First-principles data

single Cr atom on free-standing ML 1H-MoS2 with an in-plane S divacancy, both vacancies in the top face at adjacent sites by HSE06+rVV10 on r²SCAN+rVV10 geometries (remark: not checked against measurements; assumes that the spin changes freely) -> ΔE‡ for downward passage through the sheet, relative to the landing site on the upper face 3.69 eV, activation energy for passing through the sheet from below, starting from the landing site 2.81 eV
single Ni adatom on suspended graphene with a 555-777 divacancy (3 pentagons, 3 heptagons) by rev-vdW-DF2 on r²SCAN+rVV10 geometries (remark: not checked against measurements) -> through-plane migration barrier across the sheet from the landing site 2.45 eV
lone antimony (Sb) atom on free-standing monolayer hexagonal BN with a single B vacancy whose 3 surrounding atoms are O-substituted by RPBE on r²SCAN+rVV10 geometries (remark: not checked against measurements; assumes that the spin changes freely) -> through-plane migration barrier across the sheet from the landing site 5.05 eV
one Ag atom on free-standing graphene with a four-atom hole (one C and its three neighbours) whose 6 rim atoms each carry one H by HSE06+rVV10 on r²SCAN+rVV10 geometries (remark: not checked against measurements) -> through-plane migration barrier across the sheet from the landing site 1.12 eV
one Al atom on free-standing pristine monolayer 1T-ZrS2 by HSE06+rVV10 on r²SCAN+rVV10 geometries (remark: not checked against measurements; may not be converged) -> through-plane migration barrier across the sheet from the landing site 2.69 eV
one K atom on free-standing graphene with a trivacancy by RPBE on r²SCAN+rVV10 geometries (remark: not checked against measurements) -> through-plane migration barrier across the sheet from the landing site 4.80 eV
one Al atom on suspended single-layer 1H-MoS2 with two vertically aligned S vacancies, one per face by rev-vdW-DF2 on r²SCAN+rVV10 geometries (remark: not checked against measurements; assumes that the spin changes freely) -> through-plane migration barrier across the sheet from the landing site 2.39 eV
one Ti atom on free-standing pristine monolayer 1T-PtSe2 by rev-vdW-DF2 on r²SCAN+rVV10 geometries (remark: not checked against measurements; may not be converged; a trap on the path costs more to leave) -> through-plane migration barrier across the sheet from the landing site 0.11 eV
one Sb atom on free-standing monolayer 1H-MoS2 with a vacancy of one Mo and three of its S neighbours (cut from the upper face) by RPBE on r²SCAN+rVV10 geometries (remark: not checked against measurements; leaving the opening costs more) -> ΔE‡ for downward passage through the sheet, relative to the landing site on the upper face 1.01 eV, activation energy for passing through the sheet from below, starting from the landing site 0.92 eV
one Ta atom on free-standing monolayer 1H-WSe2 with a vacancy of one W and all its six Se neighbours by rev-vdW-DF2 on r²SCAN+rVV10 geometries (remark: not checked against measurements; may not be converged; the empty opening is metastable; leaving the opening costs more) -> through-plane migration barrier across the sheet from the landing site 0.51 eV
one palladium atom on an unsupported 1T-SnS2 monolayer with two sulfur vacancies, one on each side, at the closest possible distance by HSE06+rVV10 on r²SCAN+rVV10 geometries (remark: not checked against measurements) -> through-plane migration barrier across the sheet from the landing site 1.62 eV
one Sr atom on a substrate-free 1H-TaS2 single layer with an isolated S vacancy in the upper atomic plane of S by rev-vdW-DF2 (remark: not checked against measurements) -> ΔE‡ for downward passage through the sheet, relative to the landing site on the upper face 5.47 eV, activation energy for passing through the sheet from below, starting from the landing site 5.47 eV
one Fe atom on free-standing monolayer 1H-WS2 with two neighbouring empty S columns by HSE06+rVV10 on r²SCAN+rVV10 geometries (remark: not checked against measurements; assumes that the spin changes freely) -> through-plane migration barrier across the sheet from the landing site 2.91 eV
single Ru atom on freestanding pristine graphene by RPBE on r²SCAN+rVV10 geometries (remark: not checked against measurements) -> through-plane migration barrier across the sheet from the landing site 7.24 eV
one Sn adatom on free-standing monolayer 1T-PtSe2 with one Pt vacancy by HSE06+rVV10 on r²SCAN+rVV10 geometries (remark: not checked against measurements; may not be converged; the atom pulls one of the sheet's from its place; a trap on the path costs more to leave; from below, a trap on the path costs more to leave; assumes that the spin changes freely; leaving the opening costs more) -> ΔE‡ for downward passage through the sheet, relative to the landing site on the upper face 1.12 eV, activation energy for passing through the sheet from below, starting from the landing site 1.13 eV
lone cobalt adatom on suspended monolayer graphene with a subnanometre pore of one missing C6 ring, its 6 rim atoms replaced by nitrogen by r²SCAN+rVV10 (remark: not checked against measurements; the atom falls into the opening, which then holds it; leaving the opening costs more) -> through-plane migration barrier across the sheet from the landing site 0.00 eV
one nickel atom on an unsupported 1T-PtS2 monolayer with two sulfur vacancies, one on each side, at the closest possible distance by RPBE on r²SCAN+rVV10 geometries (remark: not checked against measurements; the empty opening is metastable; assumes that the spin changes freely; leaving the opening costs more) -> through-plane migration barrier across the sheet from the landing site 1.08 eV
one Fe atom on suspended single-layer 1H-MoS2 with two vertically aligned S vacancies, one per face by rev-vdW-DF2 on r²SCAN+rVV10 geometries (remark: not checked against measurements) -> through-plane migration barrier across the sheet from the landing site 2.11 eV
one Ti atom on suspended single-layer 1H-WS2 with two vertically aligned S vacancies, one per face by RPBE on r²SCAN+rVV10 geometries (remark: not checked against measurements) -> through-plane migration barrier across the sheet from the landing site 4.64 eV
one W atom on suspended single-layer 1H-MoSe2 with one O substituting for Se on the upper side by HSE06+rVV10 on r²SCAN+rVV10 geometries (remark: not checked against measurements; the top is a crossing of two electronic states; a trap on the path costs more to leave; from below, a trap on the path costs more to leave) -> ΔE‡ for downward passage through the sheet, relative to the landing site on the upper face 1.04 eV, activation energy for passing through the sheet from below, starting from the landing site 0.15 eV
one Sn atom on a substrate-free 1H-WS2 single layer with an isolated S vacancy in the upper atomic plane of S by HSE06+rVV10 on r²SCAN+rVV10 geometries (remark: not checked against measurements; assumes that the spin changes freely) -> ΔE‡ for downward passage through the sheet, relative to the landing site on the upper face 8.16 eV, activation energy for passing through the sheet from below, starting from the landing site 6.00 eV
one Sb atom on a substrate-free 1H-WSe2 single layer with an isolated Se vacancy in the upper atomic plane of Se by r²SCAN+rVV10 (remark: not checked against measurements) -> ΔE‡ for downward passage through the sheet, relative to the landing site on the upper face 6.31 eV, activation energy for passing through the sheet from below, starting from the landing site 3.25 eV
one lithium atom on free-standing monolayer 1H-WS2 with a vacancy of one tungsten and three of its sulfur neighbours (cut from the upper face) by HSE06+rVV10 on r²SCAN+rVV10 geometries (remark: not checked against measurements; leaving the opening costs more) -> ΔE‡ for downward passage through the sheet, relative to the landing site on the upper face 0.30 eV, activation energy for passing through the sheet from below, starting from the landing site 0.34 eV
one K atom on free-standing monolayer 1H-TaS2 with one S vacancy in the upper face by RPBE on rev-vdW-DF2 geometries (remark: not checked against measurements) -> ΔE‡ for downward passage through the sheet, relative to the landing site on the upper face 6.70 eV, activation energy for passing through the sheet from below, starting from the landing site 6.72 eV
one molybdenum atom on free-standing graphene with a six-atom hole (one ring) whose 6 rim atoms each carry one fluorine atom by rev-vdW-DF2 on r²SCAN+rVV10 geometries (remark: not checked against measurements; a trap on the path costs more to leave; the highest hop lies on one face, not in the crossing) -> through-plane migration barrier across the sheet from the landing site 0.87 eV
one Pt atom on suspended single-layer 1H-WSe2 with one O substituting for Se on the upper side by rev-vdW-DF2 on r²SCAN+rVV10 geometries (remark: not checked against measurements) -> ΔE‡ for downward passage through the sheet, relative to the landing site on the upper face 2.39 eV, activation energy for passing through the sheet from below, starting from the landing site 2.59 eV
free-standing h-BN monolayer with one B vacancy and one Co adatom, at 6% biaxial tensile strain by r²SCAN+rVV10 (remark: not checked against measurements; the atom falls into the opening, which then holds it; leaving the opening costs more) -> through-plane migration barrier across the sheet from the landing site 0.00 eV
single Mg adatom on suspended graphene with a Stone–Wales (55-77) defect by rev-vdW-DF2 on r²SCAN+rVV10 geometries (remark: not checked against measurements) -> through-plane migration barrier across the sheet from the landing site 5.01 eV
single Mn atom on freestanding pristine monolayer 1T-HfS2 by rev-vdW-DF2 on r²SCAN+rVV10 geometries (remark: not checked against measurements) -> through-plane migration barrier across the sheet from the landing site 2.70 eV
single Pt atom on S-deficient freestanding monolayer 1T-TiS2, one S atom removed from the top surface by r²SCAN+rVV10 (remark: not checked against measurements) -> ΔE‡ for downward passage through the sheet, relative to the landing site on the upper face 1.99 eV, activation energy for passing through the sheet from below, starting from the landing site 1.47 eV
Sn adatom on suspended graphene with a 5-7 tilt grain boundary (misorientation angle 21.8°) by HSE06+rVV10 on r²SCAN+rVV10 geometries (remark: not checked against measurements) -> through-plane migration barrier across the sheet from the landing site 8.03 eV
one V atom on free-standing monolayer 1H-NbS2 with two S vacancies, one in each face and as close as they can be by RPBE on rev-vdW-DF2 geometries (remark: not checked against measurements) -> through-plane migration barrier across the sheet from the landing site 2.09 eV